Computed values

substitutional Al on the Hf site in the TiN(001)/m-HfO2(010)/TiN(001) MIM stack, O-rich by 7.5 per nm², 8.5 Å from the electrode's outer plane at interface 1, in the monoclinic HfO2, at a site bonded to 7 O, 9.4×10¹³ per cm²; r²SCAN (remark: one site in one model); charge state at the electrode Fermi level: -1 e; electrons donated by the defect to the electrode (Bader): -0.36; atoms-in-molecules (AIM) net charge on the aluminum atom: 2.60 e; nearest-neighbor distance of the Al atom, to O: 1.870 Å